Calculated properties

With B3LYP-D4/C-PCM, we obtain for the aqueous cleavage of the Si-B bond of SiF3-BH3⁻ (a cluster model of boron-doped silicon) by HF (with 3 extra explicit water molecules and 1 M etchant, via an associative route) (remark: this method missed its lab check) a free energy rise between the two structures that determine the ωB97M-V barrier (25 °C) of 119.8 kJ/mol.
Calculations on the aqueous oxidation of the Si-Si bond of Si(OH)F-Si on an edge of a ten-atom cage cut from silicon and capped with H, as on a (100) face (a cluster model of silicon) by H2O2 with HCl (3 further explicit waters, etchant at 1 mol/L, its parts already together, multistep oxidation) with B3LYP-D4/C-PCM (remark: this method missed its lab check) yield a free energy rise between the two structures that determine the ωB97M-V barrier (25 °C) of 65.1 kJ/mol.
Calculations on the reaction Si(OSiH<sub>3</sub>)(OH)F-OSiH<sub>3</sub> + HF + HCl (aq, Si-O cleavage, SiO<sub>2</sub> cluster model) (3 more waters included explicitly, 1 mol dm⁻³ etchant with its components already associated, proceeds associatively) with B3LYP-D4/C-PCM (remark: this method missed its lab check) yield a free energy rise between the two structures that determine the ωB97M-V barrier (25 °C) of 56.8 kJ/mol.
Calculations on the aqueous oxidation of the Si-H bond of Si(SiH3)(OH)2-H (a cluster model of silicon) by peracetic acid with HF (3 further explicit waters, etchant at 1 mol/L, its parts already together, multistep oxidation) with B3LYP-D4/C-PCM (remark: this method missed its lab check) yield a free energy rise between the two structures that determine the ωB97M-V barrier (25 °C) of 77.7 kJ/mol.
Calculations on the aqueous cleavage of the Si-H bond of Si(OH)-H on an edge of a ten-atom cage cut from silicon and capped with H, as on a (100) face (a cluster model of silicon) by HF2⁻ with NH4⁺ (3 additional explicit water molecules, 1 M preassociated etchant, direct pathway without adduct formation) with B3LYP-D4/C-PCM (remark: this method missed its lab check) yield a free energy rise between the two structures that determine the ωB97M-V barrier (25 °C) of 110.5 kJ/mol.
With B3LYP-D4/C-PCM, we obtain for the aqueous cleavage of the Ga-O bond of GaCl2(H2O)-OGa(OH)2(H2O) (a cluster model of Ga2O3) by acid hydrolysis with H3O⁺ (3 further explicit waters, etchant at 1 mol/L, hydrolysis) (remark: this method missed its lab check; the metal has fewer neighbors than in many solids, so may react far more easily than its film; the metal may hold too few waters; ωB97M-V's barriers on metals are below measured ones; forms with a further bridge, which can be much lower, were left out) a free energy rise between the two structures that determine the ωB97M-V barrier (25 °C) of 34.5 kJ/mol.
Calculations on Si-Ge bond breaking by OH⁻(aq) in SiGe modeled as a SiH(GeH<sub>3</sub>)F-GeH<sub>3</sub> cluster (with 3 extra explicit water molecules and 1 M etchant, via an associative route) with B3LYP-D4/C-PCM (remark: this method missed its lab check; ωB97M-V's barriers for Ge and SiGe are far above those from measured etch rates) yield a free energy rise between the two structures that determine the ωB97M-V barrier (25 °C) of 36.7 kJ/mol.
With B3LYP-D4/C-PCM, we obtain for the aqueous oxidation of the Si-Si bond of SiH(SiH3)F-SiH3 (a cluster model of silicon) by ClO⁻ (3 further explicit waters, etchant at 1 mol/L, multistep oxidation) (remark: this method missed its lab check; only the oxidant's O transfer was searched, and its Cl transfer may be much faster) a free energy rise between the two structures that determine the ωB97M-V barrier (25 °C) of 13.8 kJ/mol.
Calculations on the cleavage of the Si–O bond by HF in water for the SiF<sub>3</sub>-OSiH<sub>3</sub> cluster model of SiO<sub>2</sub> (with 1 more explicit water and 1 M etchant, adduct-forming associative path) with B3LYP-D4/C-PCM (remark: this method missed its lab check) yield a free energy rise between the two structures that determine the ωB97M-V barrier (25 °C) of 71.6 kJ/mol.
With B3LYP-D4/C-PCM, we obtain for the aqueous cleavage of the Si-P bond of SiH2(OH)-PH2 (a cluster model of phosphorus-doped silicon) by water (helped by NH3) (with 3 extra explicit water molecules and 1 M etchant, via an associative route) (remark: this method missed its lab check) a free energy rise between the two structures that determine the ωB97M-V barrier (25 °C) of 54.8 kJ/mol.
With B3LYP-D4/C-PCM, we obtain for the aqueous cleavage of the Si-Si bond of Si(OH)3-Si(OH)3 (a cluster model of silicon) by water (3 further explicit waters, in pure water, associative path) (remark: this method missed its lab check) a free energy rise between the two structures that determine the ωB97M-V barrier (25 °C) of 117.3 kJ/mol.
Calculations on the two-HF pathway for Si–N cleavage of the silicon nitride model cluster Si(OH)F<sub>2</sub>-NHSiH<sub>3</sub> in water (3 more waters included explicitly, 1 mol dm⁻³ etchant with its components already associated, proceeds associatively) with B3LYP-D4/C-PCM (remark: this method missed its lab check; ωB97M-V's Si-N barriers are far below those from measured etch rates) yield a free energy rise between the two structures that determine the ωB97M-V barrier (25 °C) of 42.5 kJ/mol.